DFT results

When RbHg2TcBr8 [P-1] is calculated with r²SCAN+rVV10 shifted to the HSE06 gap, the absorption coefficient at 589 nm from direct transitions is 4.3 per μm.